1. reaction H2O* + O* → 2 OH* on Ru(0001) precovered with 11.8 O per nm², slab cell with a surface area of 1.02 nm²: harmonic transition-state theory on RPBE//rev-vdW-DF2 (remark: the layer rearranges into a higher form than its reference, and a lower one may exist) common logarithm of the rate constant of the forward reaction in s⁻¹ per site, at 200 °C and unit coverages 0.7, common logarithm of the rate constant of the forward reaction in s⁻¹ per site, at 300 °C and unit coverages 2.8, common logarithm of the rate constant of the forward reaction in s⁻¹ per site, at 400 °C and unit coverages 4.2
2. surface step CH3NC* + O* → CH2NC* + OH* on the (111) face of molybdenum: harmonic transition-state theory on optB88-vdW//rev-vdW-DF2 (remark: the same calculation in rev-vdW-DF2 missed its lab check on barriers) common logarithm of the rate constant of the forward reaction in s⁻¹ per site, at 200 °C and unit coverages -1.0, common logarithm of the rate constant of the forward reaction in s⁻¹ per site, at 300 °C and unit coverages 1.2, common logarithm of the rate constant of the forward reaction in s⁻¹ per site, at 400 °C and unit coverages 2.9, log10 of the backward rate constant in site⁻¹ s⁻¹ at 300 °C and unit coverages 6.1